Calculated properties

At the GGA-PBEsol level, Al4NAs3 (space group Amm2) (under 6 GPa) shows a volume per atom of 17.9 Å³ per atom.
According to r²SCAN, BaZnGa2In (space group I-4m2) has a volume per atom of 23.8 Å³ per atom.
At the SCAN level, YbFCl (space group P4/nmm) (at 3 GPa) shows a volume per atom of 14.9 Å³ per atom.
At the PET-OMat-S (machine-learned potential) level, MgSc3Ru6Ni2 (space group R3m) shows a volume per atom of 15.6 Å³ per atom.
At the r2SCAN+rVV10 level, MnV5Cr2 (space group I4/mmm) (remark: doubtful: a missing or small moment may come from starting with too little spin, or none) shows a volume per atom of 12.2 Å³ per atom.
At the r²SCAN level, Y4Sb3Bi (space group Cmmm) shows a volume per atom of 30.4 Å³ per atom.
At the HSE12s level, Y5HfN6 (space group C2/m) (at 5 GPa) shows a volume per atom of 13.5 Å³ per atom.
At the r²SCAN level, La4NiPdN4 (space group Cmmm) shows a volume per atom of 17.5 Å³ per atom.